First-principles data

Calculations on interstitial O at the asymmetric 77° grain boundary (9 -5 -4 -3)/(-3 8 -5 -7) in hcp Ru (site ranked 98 of 116 from the most stable by a learned potential, 1.09 solute atoms per nm²) with GGA-PBEsol (remark: not checked against measurements; may depend on the cell's size) yield a segregation energy from its most stable site in bulk Ru (negative if bound) of -0.23 eV.